Computed values

[PBEsol ΔSCF on r2SCAN+rVV10 geometries] clean (110)-oriented RuAl surface, surface Ru atom (bonded to 6 Al and 4 Ru, and to Br of the adsorbate; 0.1 Å above the adsorbate-free surface's top heavy atom; one of 5 alike) beside reacted TiBr4 (split into Br3Ti (on Al and Ru) and Br (on Ru)), coverage 1.00 per nm² (remark: its lab check passed, but had no case like this; other products may be lower): ΔBE(Ru 3d5/2) vs. the substrate peak = 0.05 eV